First-principles data

formula  space group  system  method  remark  result
MgSc2InN  P4/mmm  -  HSE12+SOC  -  electronic density of states near the Fermi level (within about 0.4 eV) 0.099 states/eV per atom
Ba2Cu4GeSb3  C222, no. 21  -  DFT-r2SCAN  -  electronic density of states near the Fermi level (within about 0.4 eV) 0.339 states/eV per atom
Co3Ni2Cu2  R3m, no. 160  aluminum substitutional on cobalt (next to 9 Co and 3 Ni), dopant: Al, 16.7%  DFT-r2SCAN  -  electronic density of states near the Fermi level (within about 0.4 eV) 0.775 states/eV per atom; spin polarization P close to the Fermi level -60.68 %; total magnetization of the cell 11.3 μ_B; largest local spin magnetic moment μ_spin 1.979 μ_B
Ru3CuAl4  P4/mmm, no. 123  -  rMS-RPBEl  -  electronic density of states near the Fermi level (within about 0.4 eV) 0.398 states/eV per atom
TiTaCN  R3m, no. 160  neutral interstitial boron atom, cell size N_atoms = 28  DFT-PBEsol  -  electronic density of states near the Fermi level (within about 0.4 eV) 0.332 states/eV per atom
In2HgTe2  P-1, no. 2  neutral tellurium interstitial, cell size N_atoms = 30  DFT-r2SCAN  doubtful: a label or description may not fit the structure that was computed  electronic density of states near the Fermi level (within about 0.4 eV) 0.319 states/eV per atom
Ba2Ga3Sn  Pmm2, no. 25  neutral tin antisite on the gallium site (next to 2 Ga and 1 Sn), cell size N_atoms = 24  DFT-HSE06  -  electronic density of states near the Fermi level (within about 0.4 eV) 0.347 states/eV per atom
Ag2IrF6  P-31m, no. 162  -  r2SCAN+rVV10  -  electronic density of states near the Fermi level (within about 0.4 eV) 0.486 states/eV per atom; spin polarization P close to the Fermi level -73.02 %; largest local spin magnetic moment μ_spin 0.531 μ_B
Mg2Au9Ag  P4/mmm, no. 123  lead substitutional on magnesium, 1 of 4 replaced  DFT-HSE06  -  electronic density of states near the Fermi level (within about 0.4 eV) 0.258 states/eV per atom
Ni12Sn3Bi  P4/mmm, no. 123  zinc substitutional on nickel (site 3 of 5), dopant: Zn, 8.33%  vdW-DF3-opt1  -  electronic density of states near the Fermi level (within about 0.4 eV) 0.690 states/eV per atom
SrZnGa2Sn  Imm2, no. 44  -  DFT-HSE06  -  electronic density of states near the Fermi level (within about 0.4 eV) 0.188 states/eV per atom
rock-salt copper monoxide  -  -  DFT-r2SCAN  -  electronic density of states near the Fermi level (within about 0.4 eV) 0.711 states/eV per atom
α-tungsten diphosphide  -  antimony substitutional on tungsten, 1 of 12 replaced  DFT-PBEsol  -  electronic density of states near the Fermi level (within about 0.4 eV) 0.349 states/eV per atom
pyrite-type ruthenia  -  tungsten substitutional on ruthenium, 1 of 8 replaced  DFT-HSE06  -  electronic density of states near the Fermi level (within about 0.4 eV) 0.309 states/eV per atom
ZrNbCu2Si4  P4mm, no. 99  neutral silicon antisite on the copper site, cell size N_atoms = 32  DFT-PBEsol  -  electronic density of states near the Fermi level (within about 0.4 eV) 0.257 states/eV per atom
Pd2Ga2Al  P-3m1, no. 164  -  DFT-r2SCAN  -  electronic density of states near the Fermi level (within about 0.4 eV) 0.232 states/eV per atom
ytterbium dirhodium disilicide (YbRh2Si2)  I4/mmm, no. 139  neutral silicon vacancy, cell size N_atoms = 25  MS2  doubtful  electronic density of states near the Fermi level (within about 0.4 eV) 0.415 states/eV per atom
Ta3RuSe8  Cm  I substituting for Se (site 2 of 4), 1 in 16  DFT-HSE06  doubtful: a reported test of magnetic order or of stability may not show what is said of it  electronic density of states near the Fermi level (within about 0.4 eV) 0.186 states/eV per atom
Ba2Nb5O9  P4/mmm  -  optB88-vdW  -  electronic density of states near the Fermi level (within about 0.4 eV) 0.211 states/eV per atom
tetrataenite (NiFe)  -  rhenium substitutional on nickel, dopant: Re, 25%  optB86b-vdW  doubtful  electronic density of states near the Fermi level (within about 0.4 eV) 1.104 states/eV per atom; spin polarization P close to the Fermi level -14.09 %; total magnetization of the cell 8.324 μ_B; largest local spin magnetic moment μ_spin 1.907 μ_B
RhPtSi  F-43m  Al substituting for Pt, 1 in 8  DFT-PBEsol  -  electronic density of states near the Fermi level (within about 0.4 eV) 0.254 states/eV per atom
ordered W0.875Mo0.125N  P2, no. 3  -  DFT-HSE06  -  electronic density of states near the Fermi level (within about 0.4 eV) 0.421 states/eV per atom
HfZrTaS6  -  bromine substitutional on sulfur (next to 1 Hf and 2 Zr) in a sheet, 1 of 18 replaced  DFT-HSE06  doubtful: the cells may differ in a second way, such as a distortion that only some of them made, so their differences needn't come from the stated change  electronic density of states near the Fermi level (within about 0.4 eV) 0.211 states/eV per atom
ZrTa5Al2C4  P-3m1  -  mTASK  -  electronic density of states near the Fermi level (within about 0.4 eV) 0.218 states/eV per atom